Computed values

1. B2 FeRh: r2SCAN d ln μ/d ln V of the magnetic moment μ 0.23, bulk modulus 216 GPa
2. Sc$_{2}$HfZn in #123: r2SCAN d ln μ/d ln V of the magnetic moment μ 6.92, bulk modulus 79.7 GPa
3. V$_{2}$MoMn$_{3}$ in #123: r2SCAN d ln μ/d ln V of the magnetic moment μ 2.29, bulk modulus 100 GPa
4. Sr$_{3}$ScRu$_{2}$O$_{9}$ in #164: r2SCAN d ln μ/d ln V of the magnetic moment μ 0.16, bulk modulus 174 GPa
5. Ca2Ni3RuP4 in P-4m2: r2SCAN d ln μ/d ln V of the magnetic moment μ 10.3, bulk modulus 128 GPa
6. Zr$_{4}$CoNi in #97: r2SCAN d ln μ/d ln V of the magnetic moment μ 8.96, bulk modulus 112 GPa
7. VMnPd$_{4}$ in #47: r2SCAN d ln μ/d ln V of the magnetic moment μ 0.94, bulk modulus 161 GPa
8. ordered Ta$_{0.8}$Nb$_{0.2}$Ru in #123: r2SCAN d ln μ/d ln V of the magnetic moment μ 9.38, bulk modulus 253 GPa